Simulation summary

| compound | symmetry | case | functional | remark | theoretical energy gap [eV] | experiment |
|---|---|---|---|---|---|---|
| CMoW | #164 | - | HSE | - | 0.0 | - |
| InPO4 | Cmmm | +5.4% shear strain between [010] and [100] | M06 | - | 3.7 | unstrained InPO4 (orthorhombic, Cmcm): band gap = 4.5 eV |
| BiBr6CsPb | #149 | - | DFT-LDA | doubtful: it relaxed to a cell whose proportions differ from the given one's by over 8% | 2.7 | - |
| BiCdLi2MgSb | #25 | sheared by +5.4% between the [001] and [100] axes | r2SCANh | - | 1.1 | - |
| Cl6InSeTl | #82 | in the TlInSeBr6 lattice | HSE | - | 3.5 | - |
| AlBNP | P3m1 | at 20 GPa | DFT-LDA | - | 0.7 | - |
| Fe2Co | I4/mmm | at 4 GPa | PBEsol+DMFT | - | 0.0 | - |
| Al5Sn | #65 | in the Al5Ge lattice | WC | - | 0.0 | - |
| ordered GeSe0.5Te0.5 | #160 | - | r2SCAN+rVV10 | - | 0.3 | - |
| ordered AlAs0.4P0.6 | #160 | - | HSE | - | 1.9 | - |
| AsCaIMg | #166 | in the CaMgSbI lattice | mBEEF | - | 2.4 | - |
| AlEr2Ni2 | #71 | - | GGA-PBEsol | - | 0.0 | - |
| CdMgO3Zn | #164 | [0001] axis strained by -3%, remaining dimensions unchanged | PBEsol+U | - | 1.3 | - |
| Pt3S5Te | #8 | under uniaxial strain of +3% in the [010] direction | BEEF-vdW | doubtful: it relaxed to a cell whose proportions differ from the given one's by over 8% | 0.2 | - |
| SSeTi | #31 | in the SnSSe lattice | HSE06+D3(BJ) | - | 1.1 | - |
| Ag2Cl6InNa | #146 | -4.5% biaxial strain parallel to (0001), zero out-of-plane strain | HSE | - | 3.5 | - |